rhombohedral Ni₄FeSiTe₂ (space group R3m) / r2SCAN / net magnetic moment: 0.00 μB per atom
tetragonal LaSbS(001) slab (space group P4/nmm) / r²SCAN+rVV10 / surface energy: 0.80 J/m²
Sc16IrZnGa6Al8 (space group Fm-3m) / r2SCAN / formation energy: -0.56 eV per atom
rhombohedral SnCuCl₃ (space group R-3c) / rev-vdW-DF2 / net magnetic moment: 0.00 μB per atom
V(AsO4)F (space group P2/c) / r²SCAN+U+rVV10 / volume: 11.2 Å³ per atom
Fe2Ga2Ge3 (space group I4/mmm) / r2SCAN / density: 7.39 g/cm³ / energy above competing phases: 330 meV/atom / cohesive energy: 3.54 eV/atom / states at Fermi level: 0.20 per eV per atom
orthorhombic V₃SrSb₄ (space group Fmmm) / PBEsol / density: 7.24 g/cm³ / energy above competing phases: 34 meV/atom / states at Fermi level: 0.72 per eV per atom
rhombohedral Zn₂VHf (space group R3m) / r2SCAN / formation energy: -0.20 eV per atom
tetragonal FeNb₂ (space group I4/mmm) / PBEsol / formation energy: 0.02 eV per atom
tetragonal GdBaO (space group P4/nmm) / r2SCAN / formation energy: -2.02 eV per atom
tetragonal FeAsO₄ (space group I4₁md) / r²SCAN+U / bulk modulus: 207 GPa
rhombohedral TiFe₂BaO₆ (space group R3m) / r²SCAN+U (remark: the magnetic order is undecided) / net magnetic moment: 0.25 μB per atom
orthorhombic BeB₂C₂ (space group Pmmn) / r2SCAN / density: 2.33 g/cm³ / cohesive energy: 6.43 eV/atom
tetragonal ZrCaO (space group I4₁md) / r2SCAN / formation energy: -1.69 eV per atom
tetragonal Ga₂RhMn (space group P4/mmm) / r2SCAN / shear modulus: 59 GPa / Young's modulus: 153 GPa
monoclinic ZrS₂ (space group P2₁/m), no spin / r²SCAN+rVV10 / density: 4.24 g/cm³ / cohesive energy: 5.83 eV/atom [experiment: ZrS2 (P-3m1): density = 3.82 g/cm³ (pycnometry), cohesive energy = 5.98 eV per atom (heats of formation)]